Computed values

With MACE-MPA-0 (machine-learned potential), we obtain for a neutral Y vacancy defect (6-fold site) in rhombohedral Y₃Se₂ (R-3m) (Y-rich case, periodic cell with 35 atoms) a ΔEf of 1.20 eV.